Compound & Case & Functional & Remark & Δ$_r$E for separately adsorbed species [eV] \\
\hline
formation of NH$_2$NH* and H* from N$_2$H$_4$* on the Ru(10$\bar{1}$5) slab with EtCp preadsorbed at a surface density of 1.8 nm⁻² & 1.69 nm² of surface per periodic cell & optB88-vdW//rev-vdW-DF2 & not checked against measurements & -0.80 \\
the reaction Hf(NH2)CpCl3* → HfCpCl3* + NH2* on Hf/N-terminated HfN(100) & - & RPBE//rev-vdW-DF2 & this method puts whole depositions too far uphill & 0.48 \\
SiH$_2$I$_2$* → SiHI$_2$* + H* on I-precovered, Si-terminated tetragonal MoSi$_2$(112) (5.6 I/nm²) & 1.24 nm² of surface per periodic cell & r²SCAN+rVV10//rev-vdW-DF2 & not checked against measurements; the surface itself rearranges; the layer rearranges into a higher form than its reference, and a lower one may exist; the search may have missed a lower arrangement of the layer & 0.09 \\
reaction Al(Me-amd)(C2H5)* → Al(C2H5)* + Me-amd* on Al/Cu-terminated θ-CuAl2(101) & Me-amd: N,N'-dimethylacetamidinate & r²SCAN+rVV10//rev-vdW-DF2 & this method puts whole depositions too far uphill & 0.34 \\